Simulation summary

[r2SCAN meta-GGA] GdVO4 (I41/a), at 300 K: frequency below which heat is carried (50%) = 65 cm-1, frequency below which heat is carried (90%) = 238 cm-1
[r2SCAN meta-GGA] trigonal AgMgRhF6 (P-31c), at a temperature of 300 K: frequency below which heat is carried (50%) = 52 cm-1, frequency below which heat is carried (90%) = 200 cm-1
[r2SCAN meta-GGA] orthorhombic Mg2Al4Si5O18 (Cccm), at a temperature of 600 K: frequency below which heat is carried (50%) = 65 cm-1, frequency below which heat is carried (90%) = 234 cm-1
[r2SCAN meta-GGA] monoclinic LiInMo2O8 (C2/c), at a temperature of 300 K: frequency below which heat is carried (50%) = 69 cm-1, frequency below which heat is carried (90%) = 241 cm-1